{"compound": "reaction MoO2(CH3C(O)CC(CH3)O)(acac)* → MoO2(acac)* + CH3C(O)CC(CH3)O* on Mo(110)", "system": "acac: acetylacetonate", "method": "RPBE//rev-vdW-DF2", "remark": "close to its periodic image, so may depend on the cell's size; the barrier may be too low, as DFT didn't follow the whole path; the barrier may be far too high, as the path may not begin at the reactant's lowest pose", "intrinsic activation energy of the surface step, from the adsorbed reactant [eV]": 0.24}
{"compound": "ring opening of adsorbed cyclo[BBB] to adsorbed BBB on Ru(10-15)", "method": "rev-vdW-DF2", "remark": "this method missed its lab check", "intrinsic activation energy of the surface step, from the adsorbed reactant [eV]": 0.24}